DFT results

PBE run on PtNiGeSi (P21/m), (010) surface, d_slab = 5.4 Å finished: surface energy γ = 1.4 J/m2
rev-vdW-DF2 run on CoC2N2S2 (C2/m), v_N^{×} center, calculated in a cell of 28 atoms (remark: doubtful) finished: total magnetization of the cell = 3.054 μB, maximum local spin moment = 0.835 μB
AM05 run on MnAs (Pnma), (001) surface, 6.0 Å film (remark: doubtful: it includes the strain energy of another functional's geometry) finished: surface energy γ = 1.6 J/m2
LDA run on MoSTe (R3m), two-dimensional (2D) nanosheet, 1 layer thick finished: calculated Eg (direct) = 1.414 eV
PBE run on HgSbSe3, sheet finished: hole effective mass mh* harmonically averaged over directions = 0.275 m0
r2SCAN run on AgFeGa4Se8 (P1), Bi_Se center (site 2 of 4), 1-in-16 replacement finished: density of states within about 0.4 eV of the Fermi energy = 0.211 states/eV per atom, spin polarization near the Fermi level = -40.85 %, total magnetization of the cell = 8.945 μB, maximum local spin moment = 3.447 μB
PBE run on Sn2Si3Ge5 (Cm), Si_Sn^{×} center (next to 4 Ge), 30-atom supercell, referenced to the pure elements finished: E_f = -0.2 eV
r2SCAN run on 3C-SiC (F-43m), (110) surface, 4.6 Å thick hydrogen-passivated film finished: ionization energy = 5.4 eV
PBE+D3(BJ) run on Al3GaC2O2 (Pm) finished: density = 3.676 g/cm3, ⟨dNN⟩ = 1.921 Å, cell length a = 5.465 Å, unit-cell edge length b = 3.237 Å, lattice parameter c = 5.616 Å, lattice parameter β (conventional cell) = 110.0 deg
PET-MAD-S 1.6 (machine-learned potential) run on MgSb2 (P21/m), (010) surface, 10.1 Å film finished: surface energy γ = 0.4 J/m2
WC run on Li3Cl2I (I4/mmm), (110) surface, d_slab = 13.7 Å finished: ionization energy = 6.1 eV
PBEsol run on ScInN2 (R-3m), Zr substituting for In, under +1.6% of biaxial strain in the (0001) plane ({111} on the underlying cubic axes), 1 in 7 (remark: doubtful) finished: total magnetization of the cell = 0.327 μB, maximum local spin moment = 0.044 μB
PET-OMat-S (machine-learned potential) run on B20 CoSi finished: E_f = -0.6 eV per atom [measured: formation enthalpy = -100 kJ/mol (298 K)]
PBEsol run on CoNi3B2 (Fmm2), (110) surface, 5.4 Å film finished: ⟨dNN⟩ = 2.016 Å, separation of the film's two opposite outermost atomic planes = 4.578 Å, closest atom–atom distance = 1.992 Å
r2SCAN run on AgAl (I41/amd), (001) surface, d_slab = 12.5 Å (remark: doubtful) finished: density of states within about 0.2 eV of the Fermi energy = 0.417 states/eV per atom
CHGNet 0.3.0 (machine-learned potential) run on TiFe2Ni3O8 (C2/m) finished: isotropic aggregate VS = 2.587 km/s, θD^el = 391.1 K
r2SCAN run on W2MoGe2Si4 (Fmm2), vanadium-for-tungsten substitution (next to 2 Ge and 8 Si), 1-in-6 replacement finished: cell length a = 4.584 Å, unit-cell edge length b = 7.936 Å, lattice parameter c = 13.73 Å, average distance from the dopant site to its 10 nearest neighbors = 2.611 Å, atomic volume change ΔΩ/Ω0 = -0.579 %
PBEsol run on In3GaP3Sb (Pm), In_i^{×} center, 32-atom supercell, referenced to the pure elements finished: E_f = 2.3 eV
AM05 run on B2 AlNi, Ga_Al center, 1-in-16 replacement (remark: doubtful: it includes the strain energy of another functional's geometry) finished: energy of substitution = 0.5 eV
r2SCAN run on Sc3AlN4 (R-3m), (11-20) surface, d_slab = 6.2 Å finished: electron affinity (EA) = 2.3 eV
PET-OMat-S (machine-learned potential) run on delta-TiN, (110) surface, d_slab = 10.4 Å finished: surface energy γ = 2.7 J/m2
PBEsol run on In2Ga3As5 (R3m), (11-20) surface, d_slab = 8.3 Å finished: electron affinity (EA) = 4.0 eV
PBEsol run on LiPt, (11-20) thin film, ≈8-Å-thick layer finished: density of states within about 0.2 eV of the Fermi energy = 0.536 states/eV per atom
LDA run on WSSe, neutral S vacancy in a sheet, 36-atom cell, from the pure elements (remark: doubtful: it includes the strain energy of another functional's geometry) finished: E_f = 3.8 eV
LDA run on SrRu2As2 (I4/mmm), (100) surface, d_slab = 4.2 Å finished: work function = 4.6 eV
PBE+D3(BJ) run on Sn2S3Te (Pm) finished: E_f = -0.4 eV per atom
PBEsol run on Sn2Si6GeC7 (Imm2) (remark: doubtful: it includes the strain energy of another functional's geometry) finished: E_f = 0.5 eV per atom
PBEsol run on TiNbO4 (Cmmm) finished: cell length a = 6.621 Å, unit-cell edge length b = 6.756 Å, lattice parameter c = 2.955 Å, density = 5.144 g/cm3, ⟨dNN⟩ = 1.983 Å, average distance d_avg from Ti to the 6 nearest atoms = 1.976 Å
PBE run on Sc4InN5 (C2/m), v_Sc^{×} center (site 2 of 2), calculated in a cell of 30 atoms (remark: doubtful) finished: total magnetization of the cell = 0.247 μB, maximum local spin moment = 0.036 μB
r2SCAN run on Hf4CN3 (R-3m), (11-20) surface, 8.0 Å film finished: calculated bandgap energy = 0.0 eV
PBEsol run on FeSb (P63/mmc) finished: cell length a = 3.950 Å, lattice parameter c = 4.947 Å, density = 8.825 g/cm3, ⟨dNN⟩ = 2.534 Å, closest atom–atom distance = 2.474 Å [measured: a = 4.06, c = 5.13 Å (NiAs type), density = 8.05 g/cm³ (hexagonal, X-ray diffraction)]
PBEsol run on Mg2Zn3S5 (Cm), As_S center (site 1 of 5), 1-in-15 replacement (remark: doubtful: this method may have relaxed the cell to another structure than the given one) finished: calculated largest gap near EF = 1.458 eV, calculated E_LUMO − E_HOMO = 0.000 eV